Computed values

According to r2SCAN, an O atom (bonded to 4 In at 2.20 to 2.40 Å) in amorphous phase of In-Ga-Zn-O with 4:2:3 cation stoichiometry (melt-quench model no. 3, without defects) (remark: such values missed their lab check; a learned potential made the glass) has a ¹⁷O quadrupolar coupling constant C_Q of -2.49 MHz and a η (EFG) of 0.56.